Calculated properties

Zn<sub>2</sub>Al<sub>3</sub>, (010)-oriented slab, about 14 Å thick ({110} on the underlying cubic axes), with In for the outermost Al by PBE (remark: doubtful) -> mean density of states in a window of roughly ±0.2 eV centred on E<sub>F</sub> 0.386 states/eV per atom
LiZn (Fd-3m), (001) slab, 7.4 Å film by rSCAN -> mean density of states in a window of roughly ±0.2 eV centred on E<sub>F</sub> 0.460 states/eV per atom